DFT results

Formula & Symmetry & Method & ΔH$_{f}$ [eV/atom] & experiment \\
\hline
CdI2-type MgI$_{2}$ & P$\bar{3}$m1, #164 & r2SCAN & -1.23 & formation enthalpy -367 kJ/mol (CdI2 type) \\
cubic W$_{2}$ZrO$_{8}$ & P2$_{1}$3, #198 & RPBE & -2.42 & - \\